Simulation summary

Task: estimate the PBEsol result for Ni5Cu [P-6m2].
Answer: energy of formation 0.03 eV/atom

Task: estimate the HSE06 result for Ta3Nb3W4Mo4 [Cmmm].
Answer: energy of formation -0.07 eV/atom

Q: What does BEEF-vdW give for a freestanding sheet of AsP5 (remark: doubtful)?
A: The electron affinity is 4.40 eV.

Task: estimate the HSE06 result for a (11-20)-oriented surface of RbNiBr3 [P63/mmc] (t_film = 14.5 Å) (remark: not the ground state).
Answer: ionization energy 6.82 eV

Q: What does vdW-DF3-opt2 give for Br substituting for N in pyrite-type PdN2 [Pa-3] (1 in 32) (remark: doubtful)?
A: The substitution energy is 2.60 eV.

Q: What does r2SCAN give for a neutral Ge vacancy (V_Ge) in Mg2GeO4 [Fddd] (simulation box of 28 atoms)?
A: The mean outward shift of the defect site's first shell of neighbours is -0.058 Å and the largest shift of a host atom is 0.216 Å.

Task: estimate the LDA result for A15 V3Pt [Pm-3n].
Answer: density of states within about 0.4 eV of the Fermi level 1.248 states/eV per atom

Q: What does HSE06 give for a (1 1 0)-oriented surface of Li2PtAl [F-43m] (t_film = 6.4 Å)?
A: The density of states within about 0.2 eV of the Fermi level is 0.349 states/eV per atom.

Q: What does r2SCAN-L give for a (1 0 0)-oriented surface of La5P4S [I4/mmm] (t_film = 8.4 Å) (remark: doubtful)?
A: The density of states within about 0.2 eV of the Fermi level is 0.368 states/eV per atom.

Q: What does r2SCAN give for the (010) surface of LaGaSe2 [Pmc21] (11.6 Å film)?
A: The electron affinity is 2.70 eV.

Q: What does r2SCAN give for F substituting for C (next to 6 Zr) in HfZr3Al2C2 [P3m1] (1 in 8)?
A: The substitution energy is -1.44 eV.

Q: What does optB88-vdW give for the (110) surface of ScZrIrAg [F-43m] (9.3 Å film)?
A: The work function is 4.10 eV.